First-principles data

Cl/Al(110) at a coverage of 4.4 atoms/nm², recoil ejection of Al from the surface, outward normal kick of 10.26 eV, Al site with 7 Al-Al and 2 Al-Cl bonds to the surface, 2.12 Å down from the uppermost atom, 0.90 nm² surface cell at 0 K, one trajectory by r²SCAN molecular dynamics -> m(Al) within the atomic spheres at t = 6.36 fs 0.00 Bohr magnetons, m(Al) within the atomic spheres at t = 13.4 fs 0.00 Bohr magnetons, m(Al) within the atomic spheres at t = 21.08 fs 0.00 Bohr magnetons, m(Al) within the atomic spheres at t = 34.41 fs 0.14 Bohr magnetons, m(Al) within the atomic spheres at t = 50.57 fs 0.00 Bohr magnetons, m(Al) within the atomic spheres at t = 68.32 fs 0.00 Bohr magnetons